When Ge$_{2}$PtSe$_{2}$Te$_{2}$ [C2/m] is calculated with rev-vdW-DF2, the formation enthalpy is -0.2 eV atom⁻¹.
We ran PET-OMat-S (machine-learned potential) on the Ba-Mg-Al-Sn compound Ba$_{2}$Mg$_{4}$AlSn$_{3}$ [P$\bar{4}$m2] and found that its formation enthalpy is -0.4 eV atom⁻¹.
We ran DFT (r2SCAN) on Al$_{4}$Co$_{5}$IrTiW [Pmmm] (remark: doubtful: it includes the strain energy of another functional's geometry) and found that its formation enthalpy is -0.4 eV atom⁻¹.
We ran PET-OMat-S (machine-learned potential) on CoNi7B4 [Cmm2] and found that its formation enthalpy is -0.3 eV atom⁻¹.